Calculated properties

Ge-Si bond oxidation in an aqueous medium with H2O2 as the oxidizing agent (SiGe represented by a Ge(SiH3)(OH)2-SiH3 cluster) (oxidation via a stepwise pathway, no additional explicit solvent water, etchant at 1 M) was studied in LC-ωPBE-D3(BJ)/SMD//B3LYP-D4 (remark: this method missed its lab check; the change with temperature is unreliable; ωB97M-V's barriers for Ge and SiGe are far above those from measured etch rates), where its lg(k/s⁻¹) per bond from Eyring theory at 80 °C and c(etchant) = 1 mol/L equals -7.3.
In–N bond cleavage in InCl2(H2O)-NHIn(OH)2(H2O) (a cluster model of InN) by HF2⁻ in aqueous solution (with 3 extra explicit water molecules and 1 M etchant, route where the new group first attaches to the metal) was studied in r2SCAN-D4/SMD//B3LYP-D4 (remark: this method missed its lab check; the change with temperature is unreliable; the metal has fewer neighbors than in many solids, so may react far more easily than its film; the metal may hold too few waters; ωB97M-V's barriers on metals are below measured ones; forms with a further bridge, which can be much lower, were left out), where its lg(k/s⁻¹) per bond from Eyring theory at 80 °C and c(etchant) = 1 mol/L equals 3.4.
the aqueous oxidation of the Si-Si bond of Si(OH)3-SiH(SiH3)2 (a cluster model of silicon) by H2O2 (3 further explicit waters, etchant at 1 mol/L, multistep oxidation) was studied in ωB97M-V/C-PCM//B3LYP-D4 (remark: this method missed its lab check; the change with temperature is unreliable), where its lg(k/s⁻¹) per bond from Eyring theory at 80 °C and c(etchant) = 1 mol/L equals -3.9.
aqueous HF2⁻ cleavage of the Sn-O bond in Sn(OH)3-OGa(OH)2(H2O), a cluster model of an oxide of In, Ga, Zn or Sn (e.g. IGZO, ITO) (with 3 extra explicit water molecules and 1 M etchant, route where the new group first attaches to the metal) was studied in ωB97M-V/C-PCM//B3LYP-D4 (remark: this method missed its lab check; the change with temperature is unreliable; the metal has fewer neighbors than in many solids, so may react far more easily than its film; the metal may hold too few waters; ωB97M-V's barriers on metals are below measured ones; forms with a further bridge, which can be much lower, were left out), where its lg(k/s⁻¹) per bond from Eyring theory at 80 °C and c(etchant) = 1 mol/L equals 7.1.
Within PBE0-D3(BJ)/SMD//B3LYP-D4, the aqueous cleavage of the Si-O bond of Si(CH3)(OH)2-OSiH3 (a cluster model of a low-k organosilicate) by HF (6 further explicit waters, etchant at 1 mol/L, associative path) (remark: this method missed its lab check; the change with temperature is unreliable) is found to have a lg(k/s⁻¹) per bond from Eyring theory at 80 °C and c(etchant) = 1 mol/L of 1.9.
Within r2SCAN-D4/SMD//B3LYP-D4, neutral hydrolysis of the Si–O bond in the Al silicate model cluster Si(OH)3-OAl(OH)2(H2O) in water (associative route in pure H₂O, 3 explicit waters in addition to the reactants) (remark: this method missed its lab check; the change with temperature is unreliable; the metal has fewer neighbors than in many solids, so may react far more easily than its film; the metal may hold too few waters; forms with a further bridge, which can be much lower, were left out) is found to have a log10 of the per-bond transition state theory rate in s⁻¹ at 80 °C in pure H2O of 1.9 and a log10 of the per-bond transition state theory rate in s⁻¹ at 160 °C in pure H2O of 4.0.
Si-O scission of Si(CH2CH2CF3)(OH)2-OSiH3 by OH⁻ in water, modelling a low-k film or a silane-derived monolayer (extra explicit waters: 3, etchant: 1 M, mechanism: associative) was studied in PBE0-D3(BJ)/SMD//B3LYP-D4 (remark: this method missed its lab check; the change with temperature is unreliable), where its lg(k/s⁻¹) per bond from Eyring theory at 80 °C and c(etchant) = 1 mol/L equals 3.5.
acidic In–As hydrolysis (cluster: In(OH)2(H2O)-AsH2, model for: InAs, etchant: aq. H3O⁺) (1 further explicit water, etchant at 1 mol/L, hydrolysis) was studied in r2SCAN-D4/SMD//B3LYP-D4 (remark: this method missed its lab check; the change with temperature is unreliable; the metal has fewer neighbors than in many solids, so may react far more easily than its film; the metal may hold too few waters; with so few waters the barrier may be far off; ωB97M-V's barriers on metals are below measured ones), where its lg(k/s⁻¹) per bond from Eyring theory at 80 °C and c(etchant) = 1 mol/L equals -2.4 and its lg(k/s⁻¹) per bond from Eyring theory at 160 °C and c(etchant) = 1 mol/L equals -0.2.